Computed values

PBEsol ΔSCF on r²SCAN geometries predicts that P incorporated on the Si sublattice complexed with Mg incorporated on the Si sublattice in quartz (silica) in P3₂21, #154 (charge -1, atom: Mg with 4 O at 1.86 to 1.97 Å, part of the defect) (remark: such values missed their lab check, which had only other elements; the frozen core may make Mg's shifts 10 to 20% too large) has a Mg 2p core-level binding energy shift relative to substitutional Mg on the Si site in charge state -2 of 1.27 eV.
PBEsol ΔSCF on r²SCAN geometries predicts that H in an interstitial position complexed with substitutional Mg in cubic diamond (carbon) (charge -1, atom: Mg with 1 H at 1.56 Å and 10 C at 1.78 to 2.51 Å, part of the defect) (remark: such values missed their lab check, which had only other elements; the frozen core may make Mg's shifts 10 to 20% too large) has a Mg 2p core-level binding energy shift relative to substitutional Mg on the C site in charge state -2 of 2.52 eV.
PBEsol ΔSCF on r²SCAN geometries gives Y incorporated on the Mg sublattice in cubic magnesium oxide in Fm-3m, #225 (charge +1, atom: Mg with 6 O at 2.05 to 2.16 Å, 3.1 Å from the defect) (remark: such values missed their lab check, which had only other elements; the frozen core may make Mg's shifts 10 to 20% too large) an E_B(Mg 2p) − E_B(Mg 2p, perfect crystal) of 0.48 eV.
r²SCAN ΔSCF gives a missing O atom complexed with Mg incorporated on the Hf sublattice in monoclinic HZO in Pc, #7 (polar orthorhombic phase, Hf and Zr in alternate (001) planes, charge 0, on the O site with 2 Hf at 2.04 to 2.13 Å and 1 Zr at 2.17 Å, atom: Mg with 6 O at 2.04 to 2.42 Å, part of the defect) (remark: such values missed their lab check, which had only other elements; the frozen core may make Mg's shifts 10 to 20% too large) a Mg 2p core-level binding energy shift relative to substitutional Mg on the Hf site in charge state -2 of 0.44 eV, an initial-state contribution to the Mg 2p core-level shift relative to substitutional Mg on the Hf site in charge state -2 of 0.48 eV and a final-state contribution to the Mg 2p core-level shift relative to Mg on the Hf site in charge state -2 of -0.04 eV.
r²SCAN ΔSCF predicts that Sn incorporated on the Hf sublattice complexed with Mg incorporated on the Hf sublattice in m-hafnium oxide (charge 0, atom: Mg with 7 O at 2.03 to 2.31 Å, part of the defect) (remark: such values missed their lab check, which had only other elements; the frozen core may make Mg's shifts 10 to 20% too large) has a Mg 2p core-level binding energy shift relative to substitutional Mg on the Hf site in charge state -2 of 0.59 eV, an initial-state contribution to the Mg 2p core-level shift relative to substitutional Mg on the Hf site in charge state -2 of 0.58 eV and a final-state contribution to the Mg 2p core-level shift relative to Mg on the Hf site in charge state -2 of 0.01 eV.
HSE06 ΔSCF on r²SCAN geometries predicts that the O self-interstitial complexed with Mg incorporated on the Zn sublattice in monoclinic IGZO in P2/m, #10 (Ga and Zn ordered in rows, charge +2, atom: Mg with 6 O at 1.92 to 2.39 Å, part of the defect) (remark: such values missed their lab check, which had only other elements; the frozen core may make Mg's shifts 10 to 20% too large) has a Mg 2p core-level binding energy shift relative to substitutional Mg on the Zn site in charge state 0 of 1.10 eV.
r²SCAN ΔSCF predicts that Mg incorporated on the Ga sublattice complexed with B incorporated on the Ga sublattice in wurtzite gallium nitride (charge -1, atom: Mg with 4 N at 2.02 to 2.09 Å, part of the defect) (remark: such values missed their lab check, which had only other elements; the frozen core may make Mg's shifts 10 to 20% too large) has a Mg 2p core-level binding energy shift relative to substitutional Mg on the Ga site in charge state -1 of 0.20 eV, an initial-state contribution to the Mg 2p core-level shift relative to substitutional Mg on the Ga site in charge state -1 of 0.20 eV and a final-state contribution to the Mg 2p core-level shift relative to Mg on the Ga site in charge state -1 of 0.00 eV.
PBEsol ΔSCF on r²SCAN geometries gives Mg incorporated on the Si sublattice complexed with C incorporated on the Si sublattice in beta-silicon nitride (charge 0, atom: Mg with 4 N at 1.93 to 2.07 Å, part of the defect) (remark: such values missed their lab check, which had only other elements; the frozen core may make Mg's shifts 10 to 20% too large) a Mg 2p core-level binding energy shift relative to substitutional Mg on the Si site in charge state -2 of 1.85 eV.